Simulation summary

At the r2SCAN+rVV10 level, monoclinic V2ZrS5Se [Cm, monoclinic] shows a density of 3.974 g/cm³, a mean distance to the nearest neighbour of 2.390 Å, a lattice constant a of 13.39 Å, a lattice constant b of 3.400 Å, a lattice constant c of 8.350 Å and a β of the conventional cell of 108.1 °.

According to HSE06, orthorhombic Ga2PtZr [Cmcm, orthorhombic] has an elastic Debye temperature of 341.2 K.

According to PBEsol, chalcopyrite silver aluminum telluride (remark: without LO-TO splitting) has a highest zone-center phonon frequency of 311 cm-1.

According to MACE-MPA-0 (machine-learned potential), orthorhombic Al4InPAs4 [Imm2, orthorhombic] has a lowest optical phonon at the zone centre (negative if imaginary) of 55.61 cm⁻¹.

At the HSE06 level, cubic Rh6Sc2B [Fm-3m, cubic] shows a lowest optical phonon at the zone centre (negative if imaginary) of 125.1 cm⁻¹.

At the PET-OMat-S (machine-learned potential) level, orthorhombic Zn3MgTe4 [Amm2, orthorhombic] shows a volume of 32.4 Å³/atom.

At the r2SCAN+D4 level, InGa4P3As2 [Imm2] shows a mean electron effective mass of 0.09 m_e.

At the r2SCAN level, tetragonal Zn4CdO5 [I4/mmm, tetragonal] shows a volume of 10.5 Å³/atom.

According to PET-OMat-S (machine-learned potential), rhombohedral AgGePSe [R3m, rhombohedral] has a formation energy of -0.05 eV/atom.

At the HSE06 level, tetragonal Al7AgY2 [P-4m2, tetragonal] shows a density of states within about 0.2 eV of the Fermi level of 0.295 states/eV per atom.

At the SevenNet-0 (machine-learned potential) level, trigonal Ba2H3Cl [P-3m1, trigonal] shows a bulk modulus of 43 GPa.

According to MACE-MPA-0+D3(BJ) (machine-learned potential), cubic Co4NbTa3Ge4 [P-43m, cubic] (uniaxial strain ∥ [110]: +1%, transverse dimensions constant) has an energy relative to the unstrained cell of 1.500 meV/atom and a uniaxial stress, positive in tension of 3.122 GPa.

At the rVV10 level, rhombohedral antimony(III) telluride [R-3m, rhombohedral] (+1.6% strain applied along the [1-100] axis) shows an energy relative to the unstrained cell of 1.263 meV/atom and a uniaxial stress, positive in tension of 0.747 GPa.

According to PBEsol, monoclinic Ge3Si6C [Cm, monoclinic] (-3% strain applied along the [001] axis) has an energy relative to the unstrained cell of 10.23 meV/atom and a uniaxial stress, positive in tension of -5.822 GPa.

According to r2SCAN-L, FeB-type hafnium monosilicide (remark: doubtful: it includes the strain energy of another functional's geometry) has a formation energy of -0.75 eV/atom. Measurements on it find a formation enthalpy of -142 kJ/mol (298 K).

According to PET-OMAD-S (machine-learned potential), rhombohedral scandium(III) selenide [R-3c, rhombohedral] has a shear modulus (Hill average) of 30.36 GPa, a Young's modulus (Hill average) of 79.12 GPa, an elastic constant C11 of 98.66 GPa, an elastic constant C12 of 46.57 GPa, an elastic constant C13 of 51.28 GPa and an elastic constant C33 of 107.9 GPa.